PBEsol run on Co6Fe2NiSi3 (I4/mmm), uniaxial strain ∥ [100]: -1% finished: net spin moment = 1.00 μB/atom
rSCAN run on C15 Ir2Y (Fd-3m) finished: density of states within about 0.2 eV of the Fermi energy = 0.556 states/eV per atom